gaseous imidazole, C atom (bonded to H and 2 N), isolated molecule; r2SCAN on r2SCAN+rVV10 geometries; ground-state QTAIM charge of C: 1.05 e; Bader charge of C with the core hole (hole charge included): -0.22 e